Calculated properties

- LaY$_3$Rh$_3$PtSbTe$_3$ [R3m], (11$\bar{2}$3) face: r²SCAN+rVV10 (remark: may be polar) specific surface energy 1.2 J m⁻²
- Sc$_2$ReTc$_3$ [P6$_3$/mmc], (20$\bar{2}$1) face: r²SCAN specific surface energy 2.5 J m⁻²
- SbOCl$_2$ [Fddd], (021) face: r²SCAN+rVV10 (remark: may be polar) specific surface energy 0.1 J m⁻²
- Sc$_3$ZrTc$_8$ [P3m1], (10$\bar{1}$1) face: r²SCAN specific surface energy 2.5 J m⁻²
- tetragonal scheelite BiVO4 [I41/a], (001) surface: r²SCAN specific surface energy 0.4 J m⁻²
- Be$_3$Si$_2$O$_7$ [R32], (10$\bar{1}$0) face: r²SCAN specific surface energy 0.8 J m⁻²
- CsCo$_4$As$_4$ [Cmmm], (010) face, without spin polarization: r²SCAN specific surface energy 0.2 J m⁻²
- CoZn [C2221], (100) surface: r²SCAN specific surface energy 1.8 J m⁻²
- ScZr$_6$N$_8$ [Fm$\bar{3}$m], (100) face: r²SCAN specific surface energy 1.5 J m⁻²
- AgSb$_3$ [R$\bar{3}$m], (10$\bar{1}$7) face: r²SCAN+rVV10 (remark: perhaps lowered by a distortion) specific surface energy 0.6 J m⁻²
- Ag$_2$CuSbTe$_4$ [I$\bar{4}$2m], (110) face: r²SCAN+rVV10 specific surface energy 0.4 J m⁻²
- InGa$_4$Al$_5$Sb$_8$As$_2$ [P2], (321) face: r²SCAN specific surface energy 0.6 J m⁻²
- Ga$_8$Te$_7$Se$_5$ [Pm], (101) face: r²SCAN+rVV10 (remark: may be polar) specific surface energy 0.5 J m⁻²
- AlHf$_2$TaO$_8$ [I$\bar{4}$2m], (112) face: GGA-PBEsol specific surface energy 1.3 J m⁻²
- LuHfPt$_2$Sn$_2$ [I$\bar{4}$2d], (110) face: r²SCAN specific surface energy 1.6 J m⁻²
- half-Heusler MgAgSb, (111) face: r²SCAN (remark: may be polar) specific surface energy 0.4 J m⁻²
- Y4InAlSi4 [P4/m], (110) surface: r²SCAN specific surface energy 1.1 J m⁻²
- InAl$_4$As$_5$ [I$\bar{4}$], (211) face: r²SCAN+rVV10 specific surface energy 1.1 J m⁻²
- Cu$_4$AlSi [Amm2], (100) face: r²SCAN specific surface energy 1.1 J m⁻²
- Ti$_2$Nb$_6$B [Cmcm], (111) face: GGA-PBEsol specific surface energy 2.3 J m⁻²
- Y$_3$C [Immm], (013) face: r²SCAN+rVV10 specific surface energy 1.2 J m⁻²
- MgIn$_2$SnN$_4$ [Pmn2$_1$], (010) face: r²SCAN specific surface energy 1.5 J m⁻²
- Li$_3$NiIr$_5$Zn [Cm], (100) face, without spin polarization: GGA-PBEsol specific surface energy 2.0 J m⁻²
- V$_3$SbO$_{10}$ [P4/n], (100) face: r²SCAN+rVV10 specific surface energy 0.7 J m⁻²